Calculated properties

| crystal | case | functional | CQ(⁶⁹Ga) [MHz] | N↑ − N↓ in the atom's Voronoi cell [electrons] |
|---|---|---|---|---|
| gallium mononitride | B_Ga-v_Ga pair, charge 0, spin 3/2, about C1 symmetry, nucleus: Ga with 4 N at 1.92 to 2.00 Å, 2.0 Å from the atom with the most spin | r2SCAN on HSE06 geometries | 13.5 | -0.006 |
| beta-gallium sesquioxide | Cu_Ga, charge 0, spin 1, on the Ga site with 6 O at a mean 2.00 Å, about Cs symmetry, nucleus: Ga with 6 O at 1.94 to 2.08 Å, 3.04 Å from the atom with the most spin, mean of 2 alike | r2SCAN on HSE06 geometries | 10.5 | -0.001 |